1. a-InGaZnO₄ at a low density of 4.75 g/cm³, O atom (bonded to 2 Ga and 1 Zn; to 1 In, 1 Ga and 1 Zn without the defect; 2.14 Å from the defect) at an O vacancy (charge +2; the missing O was bonded to 2 In, 1 Ga and 1 Zn; nearest metals Ga at 2.1 Å, In at 2.2 Å, In at 2.7 Å, Zn at 2.9 Å and Ga at 3.1 Å): r2SCAN meta-GGA (remark: such values missed their lab check; a learned potential made the glass; includes a lasting rearrangement of the glass) ¹⁷O QCC (C_Q) 4.61 MHz, electric field gradient asymmetry parameter 0.77
2. amorphous In-Ga-Zn-O (In:Ga:Zn = 1:1:2), O atom (bonded to 1 In, 1 Ga and 1 Zn; 2.73 Å from the defect) at interstitial H (charge -1; as H on metal; nearest metals Ga at 1.6 Å, Ga at 2.4 Å, In at 2.4 Å, Zn at 2.5 Å and Zn at 3.2 Å): LAK on r2SCAN geometries (remark: such values missed their lab check; a learned potential made the glass; usually not the lowest form at this charge) ¹⁷O QCC (C_Q) 3.49 MHz
3. amorphous In-Zn oxide (In:Zn = 1:1), O atom (bonded to 4 In; 3.10 Å from the defect) at an O vacancy (charge +2; the missing O was bonded to 2 In and 1 Zn; nearest metals In at 2.0 Å, In at 2.1 Å, Zn at 2.8 Å, Zn at 3.3 Å and Zn at 3.5 Å): LAK on r2SCAN geometries (remark: such values missed their lab check; a learned potential made the glass) ¹⁷O QCC (C_Q) -0.80 MHz
4. amorphous In-Ga-Zn-O (In:Ga:Zn = 3:1:1), O atom (bonded to 3 In and 1 Zn; 3.50 Å from the defect) at an O vacancy (charge 0; the missing O was bonded to 3 In; nearest metals In at 1.7 Å, In at 1.8 Å, In at 2.2 Å, In at 3.2 Å and Ga at 3.6 Å): LAK on r2SCAN geometries (remark: such values missed their lab check; a learned potential made the glass) ¹⁷O QCC (C_Q) 3.08 MHz